With transition-state theory on optB88-vdW//r2SCAN+rVV10 (no better than guessing on published processes), we obtain for the initial uptake of (1,3-cyclohexadiene)(p-cymene)ruthenium after the inhibitor (dimethylamino)trimethylsilane (100 Pa; a full layer wherever it stays) on clean ruthenium (0001) versus OH-terminated amorphous SiO2 (4.1 OH/nm²) (gas-phase precursor at a pressure of 10 Pa) (remark: r2SCAN+rVV10 missed its lab check on sticking probabilities; first steps on ideal surfaces, not a film's selectivity; one patch of a glass that a learned potential made; the limits are for a further step that takes 1 s or no time; the slab has a lower form; this approach missed its lab check on selectivity; uptake on Ru(0001) is rough; uptake on SiO2 is rough) a lower limit of log10 of the uptake rate on Ru(0001) over that on SiO2 (150 °C) of 14.9, a lower limit of log10 of the uptake rate on Ru(0001) over that on SiO2 (250 °C) of 12.1, a upper limit of log10 of the uptake rate on Ru(0001) over that on SiO2 (150 °C) of 17.5 and a upper limit of log10 of the uptake rate on Ru(0001) over that on SiO2 (250 °C) of 16.7.